Computed values

| Formula | Case | Theory | Remark | ¹¹⁵In quadrupolar coupling constant C_Q [MHz] |
|---|---|---|---|---|
| amorphous InGaZnO4 of low density (4.75 g/cm³) | In atom (bonded to 5 O; 3.85 Å from the defect) at an O vacancy holding one H (charge +1; as H on metal; the missing O was bonded to 2 Ga and 1 Zn; nearest metals Zn at 2.0 Å, Ga at 2.5 Å, Ga at 3.3 Å, In at 3.6 Å and In at 3.7 Å) | HSE06 on r2SCAN geometries | such values missed their lab check, which had only other elements; a learned potential made the glass; includes a lasting rearrangement of the glass | 224 |